First-principles data

[r2SCAN] N dangling bond bonded to three Al in the Al2O3/Al0.25Ga0.75N(0001) interfacial region, 1.1 Å into the Al0.25Ga0.75N from interface 2, the N face, (000-1), of Al0.25Ga0.75N against Al2O3, total charge 0, reaction: N-H → bare N + H on a nearby anion (remark: one path at one site in one model; not checked against measurements): activation energy of the forward reaction = 1.58 eV, reverse energy barrier = 0.34 eV, ΔE = E_final − E_initial = 1.24 eV
[PBEsol] Ir (Fm-3m, no. 225), random distribution of Nb on the Ir sublattice, N_defects/N_sites = 2.9/100: minimum interatomic distance r_min for Nb-Nb pairs = 2.87 Å, closest Nb···Ir contact = 2.64 Å, minimum interatomic distance r_min for Ir-Ir pairs = 2.65 Å
[rev-vdW-DF2] 4-layer GaS with AbbA CaaC AbbA BaaB stacking, anion positions in capital letters, lowest atomic plane first (remark: not checked against measurements; this method probably binds layers somewhat too strongly): binding energy per interface between layers = 15.85 meV/Å^2
[RPBE ΔSCF on r2SCAN+rVV10 geometries] bare Rh(111) surface, surface Rh atom (bonded to H and 9 Rh, and to Si of the adsorbate; 0.1 Å above the adsorbate-free surface's top heavy atom) beside reacted SiH2 (split into SiH (on Rh) and H (on Rh)), coverage = 1.01/nm2 (remark: its lab check passed, but had no case like this; other products may be lower): BE(Rh 3d5/2) relative to the Fermi edge with single-line experimental calibration = 307.00 eV, Rh 3d5/2 core-level shift with respect to the substrate line = -0.22 eV
[r2SCAN] amorphous In-Ga-O with In:Ga = 1:5, O atom (neighbours Ga at 1.90 Å (which has 4 O), Ga at 1.97 Å (3 O), In at 2.12 Å (6 O); 2.34 Å from the defect) at an O vacancy with one H 2.9 Å away (charge -1; as H on metal; the missing O was bonded to 4 Ga; the metals nearest to the vacant site are Ga at 1.4 Å, Ga at 1.5 Å, Ga at 2.4 Å, Ga at 3.5 Å and Ga at 3.8 Å) (remark: such values missed their lab check; a learned potential made the glass; metals trap two of the electrons, and in HSE06 such forms are almost never as stable as charge +1): ¹⁷O QCC (C_Q) = 6.49 MHz, asymmetry ηQ of the quadrupole coupling tensor = 0.52
[binary-encounter-Bethe (BEB) theory on G0W0 levels//ωB97X-D3(BJ)] gaseous Sb(NHMe)3, name: tris(methylamido)antimony (remark: not checked against measurements): incident electron energy at maximum ionization cross section = 70 eV
[HISS] a regular Si-Si bond near the interface of SiO2 on Si0.75Ge0.25(001) strained to Si, 1.5 Å into the Si0.75Ge0.25 from interface 1, total charge 0, reaction: Si-Si + H2O → Si-OH + H-Si (remark: one path at one site in one model; a route with other bond changes is lower; more than one step, with one saddle converged; HSE06 and r2SCAN have different tops; not checked against measurements): activation energy of the forward reaction = 3.10 eV, reverse energy barrier = 3.08 eV
[PW6B95-D3(BJ)//ωB97X-D3(BJ)] MoI4 + BCl3 → MoClI3 + BCl2I (gas-phase ligand exchange) (remark: not checked against measurements): ΔHTS (T = 298 K, triplet, step 1/2, rel. to separated reactants) = 10.9 kJ/mol
[ωB97M-V/SMD//B3LYP-D4 with no outer waters] aqueous [Cr(C2O4)(OH)(H2O)3], octahedral, quartet, ligand bound by 2 carboxyl O; ligand, in any protonation state: oxalate: Cr–O(carboxy) WBI = 0.43, Wiberg index W_Cr–OH = 0.66, lowest Cr–OH2 Wiberg bond index = 0.24, highest Wiberg bond index (WBI) between Cr and a coordinated water molecule = 0.28
[LAK on r2SCAN geometries] amorphous In-Ga-Zn oxide (In:Ga:Zn = 2:3:1), In atom (bonded to 4 O at 2.01 to 2.12 Å), defect-free, quenched sample 6 (remark: such values missed their lab check, which had only other elements; a learned potential made the glass): quadrupole coupling constant C_Q of ¹¹⁵In = 201 MHz
[ωB97M-V/SMD//B3LYP-D4] HF2⁻-mediated Ge–O cleavage of Ge(OH)3-OSiH3, a cluster model of oxidized SiGe, in aqueous solution, 2 additional explicit H₂O, etchant at 1 mol L⁻¹, associative reaction path (remark: this method missed its lab check): E_elec(RC) rel. to isolated reactants = -53.3 kJ/mol, electronic energy of transition state 1 (germanium–fluorine bond formation) referenced to the infinitely separated reactants = -45.9 kJ/mol, electronic energy of the intermediate adduct with respect to the isolated reactants = -59.5 kJ/mol, ΔE(TS2, Ge–O cleavage + H transfer) vs. separated reactants = -31.9 kJ/mol, ΔE_elec of the product complex vs. separated reactants = -84.1 kJ/mol
[r2SCAN ΔSCF on r2SCAN+rVV10 geometries] bare Ta(110), surface Ta atom (bonded to 10 Ta, and to N and 2 F of the adsorbate; 0.2 Å above the adsorbate-free surface's top heavy atom) beside reacted NF3 (split into N (on Ta) and 3 × F (on Ta)), coverage 0.81 per nm² (remark: its lab check passed, but had no case like this; other products may be lower): BE(Ta 4f7/2) relative to the Fermi edge with single-line experimental calibration = 22.77 eV, Ta 4f7/2 core-level shift with respect to the substrate line = 1.21 eV, Ta 4f7/2 BE shift from the substrate line (initial-state part only) = 1.23 eV, Ta 4f7/2 final-state shift vs. the substrate line = -0.02 eV